DFT results

crystal & space group & method & theoretical band gap [eV] \\
\hline
PdAg$_6$F$_{12}$ & R$\bar{3}$ & r²SCAN & 0.00 \\
NbW4 & C2/m & r²SCAN & 0.00 \\